## amorphous oxide with a metal composition of In:Ga:Zn = 4:1:1, H atom (neighbours In at 1.77 Å (which has 5 O); nearest O at 2.64 and 2.72 Å) at an O vacancy holding one H (charge -1; as H on metal; the missing O was bonded to 2 In, 1 Ga and 1 Zn; nearest metals Zn at 2.0 Å, In at 2.2 Å, In at 2.3 Å, Ga at 2.5 Å and Ga at 3.3 Å)
HSE06 on r²SCAN geometries results
remark: such values missed their lab check, which had only other elements; a learned potential made the glass; it may ionize in a larger cell; metals trap two of the electrons, and in HSE06 such forms are almost never as stable as charge +1
²H QCC (C_Q): 0.057 MHz
η (EFG): 0.01